## O vacancy near the amorphous-Al2O3/bixbyite-In2O3(001) interface, 0.0 Å into the bixbyite In2O3 from interface 1, at a site bonded to 1 Al + 2 In
r2SCAN results
remark: one site in one model; one charge is only metastable; not converged with the cell's size; the same calculation in HSE06 missed its lab check
+2/+1 thermodynamic transition level with respect to the VBM of bixbyite In2O3: 1.76 eV